crystal & space group & case & functional & E$_{surf}$ [J/m^2] \\
\hline
HgVO$_3$ (mercury vanadium oxide) & P$\bar{1}$, No. 2 & (0 1 $\bar{1}$) face & r2SCAN+rVV10 & 0.30 \\
Na$_2$Hf$_6$P$_3$Te$_6$ (0001) & P$\bar{3}$1m, No. 162 & - & r2SCAN+rVV10 & 0.42 \\